First-principles data

crystal, symmetry, case, functional, remark, result
Nb5BaO8, "P4/m, tetragonal", -, LDA, -, density of states within about 0.4 eV of the Fermi level 0.202 states/eV per atom
Cu3PtY2La2, "Pmm2, orthorhombic", "Pmm2-ordered, unlike-pair fraction 50%", r2SCAN, -, density of states within about 0.4 eV of the Fermi level 0.806 states/eV per atom; energy relative to the Pmm2 order with 75% unlike pairs -4.595 meV/atom
tin ditelluride (SnTe2), "Pa-3, cubic", -, PBEsol, doubtful, density of states within about 0.4 eV of the Fermi level 0.569 states/eV per atom
Al3Co8Mg4Si, "Pm-3m, cubic", -, OFR2, doubtful, density of states within about 0.4 eV of the Fermi level 0.628 states/eV per atom
Mg4Hf4Cu3AgAu4, P-43m, -, r2SCAN, -, density of states within about 0.4 eV of the Fermi level 0.432 states/eV per atom
Au2VNb3, "Pm, monoclinic", -, r2SCAN, -, density of states within about 0.4 eV of the Fermi level 0.680 states/eV per atom
ordered Zr0.5Ti3.5AuAg, "I4mm, tetragonal", "under biaxial strain of +2.25% in the (001) plane, other dimensions fixed", BEEF-vdW, -, density of states within about 0.4 eV of the Fermi level 0.877 states/eV per atom
Ga4Ni4Ru3FeMn4, "P-43m, cubic", "+1.5% [111] uniaxial strain, lateral dimensions fixed", HSE06, -, density of states within about 0.4 eV of the Fermi level 0.336 states/eV per atom; spin polarisation near the Fermi level 9.30 %; largest spin moment on one atom 3.986 μB
ZrCo6P4, P-6m2, -, revTPSS, -, density of states within about 0.4 eV of the Fermi level 0.678 states/eV per atom
Au5Mn, "Pmmn, orthorhombic", "under biaxial strain of +2.4% in the (100) plane, other dimensions fixed", r2SCAN, -, density of states within about 0.4 eV of the Fermi level 0.307 states/eV per atom; spin polarisation near the Fermi level -17.66 %; largest spin moment on one atom 4.271 μB
Ta4MoRuC2N4, Cm, -, WC, -, density of states within about 0.4 eV of the Fermi level 0.427 states/eV per atom
GaW3C2, "P6_3/mmc, hexagonal", -, AM05, -, density of states within about 0.4 eV of the Fermi level 0.585 states/eV per atom